Task: estimate the DFT (r2SCAN) result for the Mg-P pair (Mg<sub>In</sub>–P<sub>In</sub>) in zinc-blende InP in F-43m, cubic (charge +1, Cs symmetry, local vibrational mode: the 5th highest of 12 found about its light atoms) (remark: further local modes may be missing; may lie within the host's longitudinal optical band).
Answer: harmonic wavenumber 360 cm^-1 and harmonic vibrational wavenumber after ²⁴Mg → ²⁶Mg substitution of the defect Mg atom 356 cm^-1

Task: estimate the LAK with a full core hole on r2SCAN geometries result for an O atom (neighbours Ga at 1.85 Å (which has 4 O), Zn at 1.90 Å (4 O), In at 2.17 Å (6 O)) in amorphous In-Ga-Zn-O (In:Ga:Zn = 3:2:1) (defect-free, quenched sample 4, 1 eV broadening, energy scale calibrated to ZnO's measured peak) (remark: such values missed their lab check; a learned potential made the glass).
Answer: O K-edge absorption onset at a cross section of 0.25 Mb 531.80 eV, O K-edge XAS centroid (528–548 eV) 538.58 eV, photon energy of the 1st of 3 absorption maxima at the oxygen K edge 533.2 eV, absorption peak position E<sub>peak</sub> at the O K edge (peak 2 of 3) 535.5 eV and O K-edge photoabsorption peak location (no. 3 of 3) 537.4 eV

Q: What does r2SCAN+rVV10 give for the etch step (*Si)2(*SiH)Si• + CCl4(g) → (*Si)2(*SiH)SiCl + CCl3(g) (the dangling bond taking Cl from CCl4) on H-terminated Si(100)-(2×1) (one H per dimer atom) (1.18 nm² cell)?
A: The d(Si–Cl) of the new bond in the product is 2.08 Å.

Task: estimate the RPBE on r2SCAN geometries result for vacancy-assisted Co migration in cubic RhAl in Pm-3m, cubic (on Rh's site, paired with a vacancy of Rh).
Answer: Co magnetic moment in the lowest-energy configuration 0 Bohr magnetons

Task: estimate the rev-vdW-DF2 result for an ordered monolayer of the alkyne C20H38 (R-C≡CH → RCC* + ½ H2, R = octadecyl) on bare RuAl(110) (3.19 molecules per nm², 2 per cell) (remark: r2SCAN+rVV10's magnetism here may be an artefact).
Answer: total number of gauche linkages in the tails 0 per cell, average number of molecule–surface bonds 4 per molecule, average C(molecule)–Ru(surface) bond distance 2.04 Å and average C(molecule)–Al(surface) bond distance 2.28 Å

Q: What does rev-vdW-DF2 on r2SCAN+rVV10 geometries give for single Y atom on freestanding 1H-phase MoSe<sub>2</sub> monolayer with both Se atoms removed from each of two neighbouring columns (remark: the same calculation in r2SCAN+rVV10 missed its lab check; the highest hop lies on one face, not in the crossing)?
A: The E<sub>TS</sub> − E<sub>free</sub> atom for penetration through the sheet is -5.15 eV and the transition-state energy for passing through the sheet, relative to an adatom on the pristine sheet is -3.11 eV.

Task: estimate the r2SCAN on HSE06 geometries result for a Co-on-Ti substitution (Co<sub>Ti</sub>) in rutile TiO<sub>2</sub> in P4<sub>2</sub>/mnm, tetragonal (charge +2, spin 3/2, about Cs symmetry, nucleus: O with 1 Co at 1.83 Å and 2 Ti at 2.17 to 2.20 Å, with the most spin, mean of 2 alike) (remark: a lower, rearranged state exists).
Answer: ¹⁷O quadrupolar coupling constant C<sub>Q</sub> -7.05 MHz and net spin within the atom's Voronoi cell 0.636 electrons

Task: estimate the hybrid DFT (HSE06) result for the Mg-Si pair (Mg<sub>In</sub>–Si<sub>In</sub>) in bixbyite In<sub>2</sub>O<sub>3</sub> (charge +1, spin 1/2, on the In site with 6 O at a mean 2.18 Å and the In site with 6 O at a mean 2.19 Å, about C1 symmetry, nucleus: O with 1 Mg at 2.13 Å and 2 In at 2.13 to 2.24 Å, with the most spin) (remark: a lower, rearranged state exists).
Answer: ¹⁷O A-tensor eigenvalue of smallest magnitude 78.2 MHz, ¹⁷O principal hyperfine coupling constant (middle by magnitude) 80.3 MHz, largest-magnitude principal value of the ¹⁷O hyperfine tensor -306 MHz and core correction A<sub>1c</sub> to the ¹⁷O Fermi-contact hyperfine coupling 111 MHz

Task: estimate the hybrid DFT (HSE06) result for a Rh-on-Hf substitution (Rh<sub>Hf</sub>) in monoclinic HfO<sub>2</sub> in P2<sub>1</sub>/c, monoclinic (charge 0, spin 1/2, about C1 symmetry, nucleus: O with 3 Hf at 2.08 to 2.13 Å, 2.67 Å from the atom with the most spin).
Answer: ¹⁷O A-tensor eigenvalue of smallest magnitude -9.02 MHz, ¹⁷O principal hyperfine coupling constant (middle by magnitude) -9.13 MHz, largest-magnitude principal value of the ¹⁷O hyperfine tensor -40.2 MHz and core correction A<sub>1c</sub> to the ¹⁷O Fermi-contact hyperfine coupling 8.41 MHz

Task: estimate the r2SCAN+rVV10 result for the band of the Si-O stretch of OH bonded to Si (the lower in wavenumber of 2 such; one mode per cell) at the reacting site before the step O-H* + O-Hf(C5H5)(NMe2)2* → (O)2Hf(C5H5)(NMe2)* + HNMe2 (earlier: HfCp(NMe2)3 binds at O-H and loses NMe2 as HNMe2) on amorphous SiO<sub>2</sub> with 4.1 OH/nm² (1.5 nm² cell) (remark: not checked against measurements; one small patch, and a learned potential made the glass).
Answer: I<sub>IR</sub> per cell (E ⊥ surface) 1.3 km/mol

Q: What does LC-ωPBE-D3(BJ)/SMD//B3LYP-D4 give for the aqueous etch step in which water, assisted by H<sub>3</sub>PO<sub>4</sub>, cleaves the Si-Si bond of the Si cluster model SiF<sub>3</sub>-SiH<sub>3</sub> (3 further explicit waters, etchant at 1 mol/L, associative path) (remark: this method missed its lab check)?
A: The largest free energy barrier at 25 °C measured from the reactants or any preceding minimum is 130.4 kJ mol⁻¹ and the per-bond log10 TST rate (rate in s⁻¹) for 1 M etchant at T = 25 °C is -10.1.

Q: What does ωB97X-D3(BJ) give for gaseous Sc(OEt)3⁺ (doublet, cation of: triethoxoscandium)?
A: The min. Sc-O distance (centre to ligand) is 1.815 Å, the maximum Sc–O distance (central atom to ligand) is 2.163 Å, the minimum bond angle θ(O–Sc–O) is 108 deg and the ∠(O–Sc–O)_max is 120 deg.

Q: What does hybrid DFT (HSE06) give for the Zr-vacancy pair (Zr<sub>Al</sub>–V<sub>Al</sub>) in wurtzite AlN (charge 0, spin 1, about Cs symmetry, nucleus: Zr with 5 N at 1.95 to 2.57 Å, part of the defect, 4.27 Å from the atom with the most spin) (remark: the isotropic part lacks core polarization)?
A: The ⁹¹Zr anisotropic hyperfine coupling constant b (A∥ = a + 2b) is -0.24 MHz.

Task: estimate the rev-vdW-DF2 result for cyclo[C(CH<sub>3</sub>)CH<sub>2</sub>CH<sub>2</sub>CH<sub>2</sub>CH<sub>2</sub>]/ScSi(010), Sc/Si termination, axes c < a < b.
Answer: d<sub>min</sub>(C–Sc), adsorbate C to surface Sc 2.36 Å and longest C-C bond length in the adsorbate 1.55 Å

Q: What does DFT (r2SCAN) give for vacancy-assisted Be migration in cubic ScAl in Pm-3m, cubic (on Sc's site, paired with a vacancy of Sc) (remark: not checked against measurements; may not be converged with the cell's size)?
A: The vacancy–solute binding energy, positive for attraction is 0.19 eV.

Task: estimate the ωB97M-V//ωB97X-D3(BJ) result for the gas-phase dissociation Hf(NHMe)(NMe2)3⁺ → Hf(NMe2)3⁺ + NHMe (remark: not checked against measurements).
Answer: energy change on dissociation at 0 K 2.63 eV